Compound & Space group & Case & Functional & Calculated E$_{gap}$ [eV] \\
\hline
In2PAs & P-4m2 & -1% biaxial strain in the (100) plane & B3PW91 & 1.28 \\